First-principles data

We ran RPBE//rev-vdW-DF2 on MoO2Br adsorbed on Mo(110) precovered with 10.7 O per nm² (1.12 nm² cell) (remark: the same calculation in rev-vdW-DF2 missed its lab check on clean surfaces; the layer rearranges into a higher form than its reference, and a lower one may exist; an adsorbed state may be short-lived; the layer has a lower arrangement that the search missed) and found that its change in adsorbate binding energy from the clean surface (positive = weakened, negative = strengthened) is 1.65 eV.
When RuH₂(PF₃)₃* on CO-precovered Ru(0001), 5.7 CO nm⁻² (A = 1.59 nm²) is calculated with rev-vdW-DF2 (remark: this method missed its lab check on clean surfaces; an adsorbed state may be short-lived), the change in adsorbate binding energy from the clean surface (positive = weakened, negative = strengthened) is 0.27 eV.